Simulation summary

BaVIr5P2 [P4/mmm] was studied in PBE, where its ρ equals 12.89 g/cm³, its E_compound − E_competing phases equals 97 meV/atom, its crystal binding energy relative to isolated atoms equals 6.27 eV atom⁻¹ and its density of states at the Fermi level equals 0.39 per eV per atom.
Within r2SCAN (on a learned potential's structures, which DFT didn't relax again where its forces were small, with any size correction from that potential's own relaxations), K2MnO2 [Ibam, orthorhombic] (ion: K, by: vacancy, directions: 1) is found to have an activation energy for potassium migration by the vacancy mechanism along the most favourable path of 0.01 eV.
Within r2SCAN, LuTaOs2 [Pm-3m, cubic] is found to have a formation enthalpy of -0.5 eV atom⁻¹.
Within r2SCAN+rVV10, CsGaSnTe4 [C2/c, monoclinic] is found to have a formation enthalpy of -0.5 eV atom⁻¹.
LiBa4HgTlF [P4/nmm, tetragonal] was studied in r2SCAN, where its net magnetization equals 0.0 Bohr magnetons per atom.
Sr3PbNiO6 [R-3c, rhombohedral] was studied in r2SCAN+U, where its ρ equals 6.70 g/cm³ and its E_compound − E_competing phases equals -7 meV/atom.
Within r2SCAN, Cs2BaP2O7 [C2, monoclinic] is found to have a net magnetization of 0.0 Bohr magnetons per atom.
InSn2Cl5 [P2_1/c, monoclinic] was studied in HSEsol, where its cell volume per atom equals 28 Å³/atom.